Within rVV10, Ba8SbAs3 (#38) is found to have a near-Fermi-level density of states (DOS, window half-width ≈ 0.4 eV) of 0.681 states/eV per atom. YTeH (#12) was studied in rVV10 (remark: doubtful), where its hole effective mass (harmonic mean over directions) equals 0.735 m0. Within HSE06, MnFe2Ge (#225) (remark: doubtful) is found to have a lowest q = 0 optical phonon frequency ν_opt (minus sign if imaginary) of -264.7 1/cm. Within GFN1-xTB (tight binding), body-centered cubic Nb (+0.75% [001] uniaxial strain) is found to have a strain energy of 0.403 meV per atom and a uniaxial tensile stress (negative in compression) of 0.642 GPa. Within evGW0@PBEsol, K6OTe2 (#225) is found to have a calculated direct band gap of 2.664 eV. Within TM, BaAu3Ge (#107) (remark: doubtful: the cell isn't fully relaxed) is found to have a volume per atom of 22.8 A^3/atom. GeSi3 (#156) ((0001)-plane biaxial strain: -2.4%) was studied in r2SCAN, where its volume per atom equals 19.9 A^3/atom. Within r2SCAN, HfGaSe (#129) is found to have a formation energy from the elements of -0.96 eV atom⁻¹.